Simulation summary

## Co2ZnSi (Fm-3m), (331) surface
r²SCAN results
workfunction: 4.56 eV

## Co₄Ni (P2₁/m, monoclinic), (113̄) surface plane
r²SCAN results
workfunction: 4.76 eV

## IrSi₄Zr₄ (C2/m, monoclinic), (201̄) surface plane
r²SCAN results
workfunction: 3.30 eV

## Fe₈Mn (I4/mmm, tetragonal), (332) surface plane
r²SCAN results
workfunction: 4.06 eV

## SiW₄ (I4/m, tetragonal), (121) surface plane
r²SCAN results
workfunction: 4.97 eV

## CuMn (P4/mmm, tetragonal), (110) surface plane
r²SCAN results
workfunction: 4.02 eV

## Ga₂IrO₆ (P312, trigonal), (112̄2) surface plane
r²SCAN results
workfunction: 6.75 eV

## Co₂FeLi (P4/mmm, tetragonal), (211) surface plane
r²SCAN results
workfunction: 3.19 eV